1. (110)-oriented NaCl surface (space group Fm$\bar{3}$m), 15.8 Å thick slab, stepped cut, 5.60 × 7.92 Å surface cell, topmost Cl atom: DFT-r2SCAN QTAIM atomic charge -0.89 e, shortest chlorine-sodium distance 2.733 Å
2. freestanding (101)-oriented monoclinic HfO$_{2}$ (P21/c) thin film with a thickness of 8 cation layers, H$_{2}$O coverage of 2 per 41 Å² on each side: r²SCAN+rVV10 (remark: not checked against measurements) interlayer spacing between cation layers 1 and 2 (numbered from the surface, averaged over both faces) 1.574 Å, interlayer spacing between cation layers 2 and 3 (numbered from the surface, averaged over both faces) 1.736 Å, interlayer spacing between cation layers 3 and 4 (numbered from the surface, averaged over both faces) 1.655 Å, interlayer spacing between cation layers 4 and 5 (numbered from the surface, averaged over both faces) 1.708 Å